Calculated properties

Calculations on w-ZnS:Cd with Cd at 50% of cation sites (cell relaxed to zero stress, single Zn24Cd24S48 SQS, lowest-energy polarization inversion path found with no imposed uniformity, 48 f.u.) with r2SCAN (remark: not checked against measurements) yield a barrier height for polarization switching of 71.1 meV per formula unit. With r2SCAN with HSE06 band edges, we obtain for the point defect Cr(Zn) in cubic ordered ZnSe0.25S0.75 [P-43m] (ordered phase of the alloy) (remark: such peaks were too low in GaN; this method missed its lab check on levels) a PL peak position for radiative electron capture by the +1 charge state of 1.65 eV. With finite-field PBEsol, we obtain for those unreacted O-H bonds that were held in place (2 per cell) around the step O-H* + (O)2MoCl3* → (O)3MoCl2* + HCl (earlier: MoCl5 binds at O-H and loses Cl as HCl, then the grafted group loses Cl as HCl to another O-H) on amorphous SiO2 with 4.1 OH per nm² (1.5 nm² cell) (remark: not checked against measurements; one small patch, and a learned potential made the glass; the product may have lower forms; each bond is taken as a local mode) a ΣI_IR of their stretches (after the step, E ∥ surface normal) of 64 km/mol. Calculations on MoBr4 adsorbed on the Mo(110) surface precovered with 10.7 × 10^14 CO/cm² (1.12 nm² surface supercell) with rev-vdW-DF2 (remark: it may split as it lands; a ligand has nearly left the adsorbed molecule) yield a nearest surface Mo distance from adsorbate Br of 2.65 Å and a longest Mo–Br bond in the adsorbed species of 3.10 Å. Calculations on the reaction Si3H8(g) → Si2H5* + SiH3* (dissociative adsorption) at the two atoms of one dimer (bare Ge and bare Ge) on otherwise Cl-covered Ge(001) with a (2×1) reconstruction (surface cell area 2.56 nm²) with HSE06-D3(BJ)//r2SCAN+rVV10 with a ωB97M-V cluster correction (remark: r2SCAN+rVV10 missed its lab check on barriers; one fragment hasn't reached its own site; other bonds change too) yield an Ea,rev of 0.18 eV. Calculations on a single S atom inserted into amorphous WSi2 (mean of the per-cell values) with r2SCAN on a learned potential's geometries (remark: a learned potential made the glass) yield a ⟨a⟩ along the easiest percolating path of 1.2 Å. With r2SCAN, we obtain for interstitial C next to a vacancy of Ti in Al2Ti [Cmmm] (with the a axis shorter than b) (remark: not checked against measurements) a formation energy above that of the most favorable C site, at the Al-rich extreme where the formation energy of a native defect falls to zero of 0.51 eV, a formation energy above that of the most favorable C site, at the Ti-rich extreme where the formation energy of a native defect falls to zero of 2.05 eV and a formation energy above that of the most favorable C site, for chemical potentials at the middle of their allowed range of 1.28 eV. With DD-PBE0 on HSE06 geometries, we obtain for Si(Hf)–Si(Hf) in hafnon (hafnium silicate) (charge +3, spin 3/2, about C1 symmetry, nucleus: Si with 4 O at 1.60 to 1.70 Å, 1.7 Å from the atom with the most spin) a N↑ − N↓ in the atom's Voronoi cell of -0.005 electrons. Calculations on a Ga atom (bonded to 4 O; to 6 O without the defect; 2.49 Å from the defect) at an O vacancy (charge +2; the missing O was bonded to 1 In, 2 Ga and 1 Zn; nearest metals Zn at 2.4 Å, Ga at 2.5 Å, In at 2.8 Å, Ga at 2.9 Å and Ga at 3.5 Å) in amorphous phase of In-Ga-Zn-O with 3:2:1 cation stoichiometry with HSE06 on r2SCAN geometries (remark: such values missed their lab check; a learned potential made the glass) yield a ⁷¹Ga C_Q of -14.1 MHz. With HSE06 at r2SCAN's lattice, we obtain for Al(Si)–H(i) in 3C-silicon carbide (3C polytype, charge 0, Cs symmetry, local vibrational mode: the 3rd highest of 3, a bend or wag of H across its bond to C, in a phonon gap) (remark: its lab check passed, but had no case like this) a harmonic vibrational frequency of 670 cm-1. With G0W0@ωB97X-D3(BJ)//ωB97X-D3(BJ), we obtain for gaseous TiCl3(OCH2CF3) (name: trichloro(2,2,2-trifluoroethoxo)titanium) (remark: not checked against measurements) an ionisation energy of occupied level 13, counted from the highest, degenerate levels grouped of 17.6 eV, an ionisation energy of occupied level 14, counted from the highest, degenerate levels grouped of 17.6 eV, an ionisation energy of occupied level 15, counted from the highest, degenerate levels grouped of 19.8 eV, an ionisation energy of occupied level 16, counted from the highest, degenerate levels grouped of 20.8 eV, an ionisation energy of occupied level 17, counted from the highest, degenerate levels grouped of 23.0 eV and an ionisation energy of occupied level 18, counted from the highest, degenerate levels grouped of 24.7 eV. Calculations on V/MgO(100) (single adatom, bare surface) with rev-vdW-DF2 (remark: the same calculation in r2SCAN+rVV10 missed its lab check on metal adatoms; functionals disagree on its spin) yield an adsorption energy relative to the free atom (negative = bound) of -1.320 eV.